Computed values

AuCa2As (Fm-3m)
functional: PBEsol
remark: without LO-TO splitting
highest phonon wavenumber at q = 0 (without LO–TO splitting): 195 cm-1

BaCa8As5P (P1)
functional: HSE06
remark: doubtful: it includes the strain energy of another functional's geometry
BaCa8As6–BaCa8P6 mixing energy (R-3 endmembers as reference): 1.083 meV per atom

LiNaRbSb (R3m)
functional: PBEsol
modulus of rigidity (Hill average): 8.57 GPa
modulus of elasticity (Hill average): 21.23 GPa
elastic stiffness constant C11: 39.91 GPa
elastic stiffness constant C12: 7.94 GPa
elastic stiffness constant C13: 3.11 GPa
elastic stiffness constant C33: 20.91 GPa

chalcopyrite zinc silicon nitride
functional: PET-MAD-S 1.6 (machine-learned potential)
modulus of rigidity (Hill average): 121.2 GPa
modulus of elasticity (Hill average): 303.8 GPa
elastic stiffness constant C11: 311.0 GPa
elastic stiffness constant C12: 145.8 GPa
elastic stiffness constant C13: 160.8 GPa
elastic stiffness constant C33: 290.3 GPa

SrCaAu2Zn2 (P-3m1)
functional: PBEsol
ρλ product along [001]: 34.91 10⁻¹⁶ Ω m²

NiFeCo2Zr8 (P422)
functional: r2SCAN
mass density: 7.210 g/cm³
average nearest-neighbor distance: 2.693 Å
lattice parameter a: 6.309 Å
c lattice constant: 5.567 Å
mean Fe-site bond distance (CN = 10): 2.703 Å

TlAgCs2F6 (Fm-3m)
functional: r2SCAN
mean atomic volume: 19 Å³/atom

delafossite copper gallium oxide (R-3m), (10-10) plane strained biaxially by +1%
functional: r2SCAN
energy relative to the unstrained structure: 2.771 meV per atom
⟨σ∥⟩ (tension positive): 4.013 GPa

ordered CdSe0.5Te0.5 (P3m1)
functional: r2SCAN
lowest zone-center optical phonon frequency (negative if imaginary): 19.38 cm-1

PdMn2Cr (Fm-3m)
functional: LDA
remark: doubtful
net magnetization: 1.0 μB/atom

AlCuNi2 (P4/mmm)
functional: HSE03
mean atomic volume: 11 Å³/atom

ordered SnPbS0.5SeTe0.5 (Pmm2)
functional: r2SCAN
remark: doubtful: the cell and its end members may not have kept one structure
Pb4SSe2Te–Sn4SSe2Te mixing energy (Pmm2 endmembers as reference): 3.082 meV per atom